DFT results

## YNiIn5 (space group P4/mmm)
r2SCAN results
mean Bader charge on yttrium atoms: 1.47 e
mean Bader charge on nickel atoms: -0.51 e
mean Bader charge on indium atoms: -0.19 e

## Y3Ni2RhIn3 (space group P-62m)
r2SCAN results
unscreened plasma energy of the conduction electrons: 3.70 eV
minimum unscreened ħω_p over polarizations: 3.44 eV
first (lowest) plasmon energy: 13.03 eV
solar absorptance of an opaque sample: 43 %
visible light transmission (VLT) through a 10 nm film: 26 %
bandwidth of hyperbolic dispersion: 0.00 eV